1. germanium monoxide (Pca2₁), hole transport: HSE06 + spin-orbit coupling highest power factor over relaxation time (300 K) 5.1 ×10¹⁰ W/(m K² s), highest power factor over relaxation time (600 K) 13 ×10¹⁰ W/(m K² s), highest power factor over relaxation time (900 K) 23 ×10¹⁰ W/(m K² s)
2. half-Heusler titanium nickel tin (F4̄3m), conduction-band electrons: HSE06 + spin-orbit coupling highest power factor over relaxation time (300 K) 13 ×10¹⁰ W/(m K² s), highest power factor over relaxation time (600 K) 34 ×10¹⁰ W/(m K² s), highest power factor over relaxation time (900 K) 60 ×10¹⁰ W/(m K² s)
3. strontium bismuth oxide Sr₄Bi₂O (P2₁/m), conduction-band electrons: r2SCAN + spin-orbit coupling (remark: The undoped crystal's own electrons and holes change the coefficient by 10 μV/K or more up to 10¹⁸ per cm³ at 600 K and up to 10¹⁹ at 900 K, and the second set's often at heavier doping and lower temperature too. Those values hang on the gap, and on giving electrons and holes the same relaxation time. r2SCAN usually makes a gap too narrow. HSE06 gives these bands a gap of 0.14 eV) highest power factor over relaxation time (300 K) 1.5 ×10¹⁰ W/(m K² s), highest power factor over relaxation time (600 K) 8.3 ×10¹⁰ W/(m K² s), highest power factor over relaxation time (900 K) 18 ×10¹⁰ W/(m K² s)
4. ZnCu₂SiSe₂S₂ (C2), conduction-band electrons: HSE06 + spin-orbit coupling highest power factor over relaxation time (300 K) 4.3 ×10¹⁰ W/(m K² s), highest power factor over relaxation time (600 K) 16 ×10¹⁰ W/(m K² s), highest power factor over relaxation time (900 K) 35 ×10¹⁰ W/(m K² s)
5. sodium copper selenide NaCuSe (P4/nmm), conduction-band electrons: r2SCAN + spin-orbit coupling (remark: The undoped crystal's own electrons and holes change the coefficient by 10 μV/K or more up to 10¹⁸ per cm³ at 900 K, and the second set's often at heavier doping and lower temperature too. Those values hang on the gap, and on giving electrons and holes the same relaxation time. r2SCAN usually makes a gap too narrow. HSE06 gives these bands a gap of 1.16 eV) highest power factor over relaxation time (300 K) 1.4 ×10¹⁰ W/(m K² s), highest power factor over relaxation time (600 K) 3.8 ×10¹⁰ W/(m K² s), highest power factor over relaxation time (900 K) 6.9 ×10¹⁰ W/(m K² s)
6. BaBe2(BO3)2 (Fddd), holes: HSE06 + spin-orbit coupling highest power factor over relaxation time (300 K) 13 ×10¹⁰ W/(m K² s), highest power factor over relaxation time (600 K) 27 ×10¹⁰ W/(m K² s), highest power factor over relaxation time (900 K) 31 ×10¹⁰ W/(m K² s)
7. copper indium gallium selenide Cu₂InGaSe₄ (I4̄), hole transport: HSE06 + spin-orbit coupling highest power factor over relaxation time (300 K) 12 ×10¹⁰ W/(m K² s), highest power factor over relaxation time (600 K) 38 ×10¹⁰ W/(m K² s), highest power factor over relaxation time (900 K) 66 ×10¹⁰ W/(m K² s)
8. BiScB₂O₆ (R3̄), conduction-band electrons: HSE06 + spin-orbit coupling highest power factor over relaxation time (300 K) 15 ×10¹⁰ W/(m K² s), highest power factor over relaxation time (600 K) 27 ×10¹⁰ W/(m K² s), highest power factor over relaxation time (900 K) 28 ×10¹⁰ W/(m K² s)